DFT results

When a sheet of GeSc2Te4 is calculated with optB88-vdW (remark: doubtful), the electron affinity is 5.4 eV.
When a two-dimensional crystal of AsI₃ (in-plane εxx = εyy = +1%) is calculated with PBEsol, the electron affinity is 4.0 eV.
We ran PBE on a sheet of VSSe (on the lattice of MoSSe) and found that its electron affinity is 5.6 eV.
When a two-dimensional crystal of GeSe (in-plane εxx = εyy = +0.8%) is calculated with PBE, the electron affinity is 3.4 eV.
We ran HSEsol on a two-dimensional crystal of GaTe (at the lattice parameters of GaSe) and found that its electron affinity is 3.4 eV.
We ran PBE on a two-dimensional crystal of InSb₃Se₂Te₄ (remark: doubtful) and found that its electron affinity is 4.4 eV.
When a sheet of SnO (-1.5% uniaxial strain along a shortest lattice vector) is calculated with HSE06@PBE, the electron affinity is 2.2 eV.
When a two-dimensional crystal of Sb₂Te₂Se (in-plane εxx = εyy = +1%) is calculated with HSE06@PBE, the electron affinity is 4.0 eV.
We ran AM05 on a two-dimensional crystal of B₂PN and found that its electron affinity is 3.2 eV.
When a two-dimensional crystal of Sn₂TiS₆ (in-plane εxx = εyy = +1.5%) is calculated with PBE, the electron affinity is 5.9 eV.
When a two-dimensional crystal of LaOBiS₂ (in-plane εxx = εyy = +1%) is calculated with PBE, the electron affinity is 4.4 eV.
When a two-dimensional crystal of MoW₃O₈ is calculated with PBEsol, the electron affinity is 5.2 eV.
We ran LDA on a two-dimensional crystal of GeBiSbS₄ (in-plane εxx = εyy = +2%) (remark: doubtful) and found that its electron affinity is 5.3 eV.
When a sheet of In4TeSeS2 (+2% uniaxial strain in its plane, at right angles to a shortest lattice vector) is calculated with HSE06@PBE (remark: doubtful), the electron affinity is 4.3 eV.
When a two-dimensional crystal of MoTe₄Br is calculated with PBEsol, the electron affinity is 4.1 eV.
When a two-dimensional crystal of Bi₂Se₃ is calculated with LDA, the electron affinity is 5.3 eV.
When a sheet of Sb4Se3Te3 (+4.5% biaxial strain in its plane) is calculated with PBEsol (remark: doubtful), the electron affinity is 4.9 eV.
When a two-dimensional crystal of SnSe (in-plane εxx = εyy = +1.5%) is calculated with HSEsol, the electron affinity is 3.5 eV.
We ran PBE on a two-dimensional crystal of InBiSe₂Te (in-plane εxx = εyy = -0.5%) (remark: doubtful) and found that its electron affinity is 4.5 eV.
We ran HSE06@PBE on a two-dimensional crystal of NbTaIn₂P₄Br₄ (remark: doubtful) and found that its electron affinity is 5.3 eV.
When a two-dimensional crystal of GeSb₂STe₃ (uniaxially strained in-plane by +3%, normal to a shortest lattice vector) is calculated with PBEsol (remark: doubtful), the electron affinity is 4.7 eV.
We ran PBEsol on a two-dimensional crystal of GeS and found that its electron affinity is 3.3 eV.
We ran PBEsol on a two-dimensional crystal of Ga₂ZnO₄ and found that its electron affinity is 5.0 eV.
When a two-dimensional crystal of GaSbSeTe₂ is calculated with LDA (remark: doubtful), the electron affinity is 5.2 eV.